Computed values

the W vacancy on Si/W-terminated C11b WSi2(110), ideal cut by r2SCAN meta-GGA (remark: not checked against measurements; this ideal face wouldn't be stable in equilibrium; may not be converged with the cell's size) → effective formation energy for the stoichiometric composition of the bulk at 300 °C, relative to that bulk -0.27 eV